{"compound": "FePdIrO6", "space_group": "P-31c", "method": "r2SCAN+U", "enthalpy of formation [eV per atom]": -0.9}
{"compound": "AcHCl2", "space_group": "P2_1/m", "method": "DFT (r2SCAN)", "actinium 6d occupation number per atom": 1.6, "actinium 5f occupation number per atom": 0.4, "mean energy of the filled actinium 5f states measured from the valence band edge [eV]": -1.59, "hydrogen 1s occupation number per atom": 1.1, "mean energy of the filled hydrogen 1s states measured from the valence band edge [eV]": -0.73, "chlorine 3p occupation number per atom": 5.4}
{"compound": "YH2Br", "space_group": "R-3m", "method": "r2SCAN+rVV10 shifted to the HSE06 gap", "long-wavelength refractive index": 2.24, "high-frequency dielectric constant ε_∞": 5.02, "optical constant n at 589 nm": 2.39, "optical anisotropy Δn in the long-wavelength limit": 0.145, "birefringence at 589 nm": 0.243, "direct-transition absorption onset at α = 1 × 10⁴ cm⁻¹ [eV]": 2.70}
{"compound": "BaLaS2", "space_group": "P6_3/mmc", "method": "r2SCAN+rVV10", "interband imaginary permittivity ε″ at 0.5 eV": 16, "interband imaginary permittivity ε″ at 0.75 eV": 7.1, "interband imaginary permittivity ε″ at 1 eV": 3.0, "interband imaginary permittivity ε″ at 1.25 eV": 2.8, "interband imaginary permittivity ε″ at 1.5 eV": 2.5, "interband imaginary permittivity ε″ at 2 eV": 1.8}